At the DFT-r2SCAN level, Li5Ni2Co3O10 [P-1] shows a calculated VBM–CBM gap of 0.31 eV.

At the DD-r2SCANH with spin-orbit coupling level, trigonal LiAsTeO<sub>6</sub> [P-31c, trigonal] shows a calculated VBM–CBM gap of 6.27 eV.

At the DFT-HSE06 level, Ba8Ta14WTcO48 [C2] shows a calculated VBM–CBM gap of 3.37 eV.

According to HSEsol, Ag16Mg7PtSi8Se32 [P-42m] has a calculated VBM–CBM gap of 1.03 eV.

According to DFT-HSE06, triclinic Ra<sub>3</sub>TeO<sub>6</sub> [P-1, triclinic] has a calculated VBM–CBM gap of 4.52 eV.

At the r2SCANh level, NaCuTa2N4 [P-3m1] shows a calculated VBM–CBM gap of 1.79 eV.

According to DFT-r2SCAN, FeRuP [P-62m] has a calculated VBM–CBM gap of 0.00 eV.

According to r2SCAN+U, monoclinic NiHfTi<sub>12</sub>O<sub>28</sub> [C2/m, monoclinic] has a calculated VBM–CBM gap of 0.91 eV.

According to DFT-HSE06, AgAl2F7 [P-1] has a calculated VBM–CBM gap of 4.78 eV.

According to DFT-HSE06, BeSc2GeS6 [P21/c] has a calculated VBM–CBM gap of 2.60 eV.

At the DFT-r2SCAN level, monoclinic TiVMoN<sub>3</sub> [P2<sub>1</sub>/m, monoclinic] shows a calculated VBM–CBM gap of 0.00 eV.

According to DFT-HSE06, triclinic PtSnSbS<sub>4</sub>Cl<sub>3</sub> [P-1, triclinic] has a calculated VBM–CBM gap of 2.18 eV.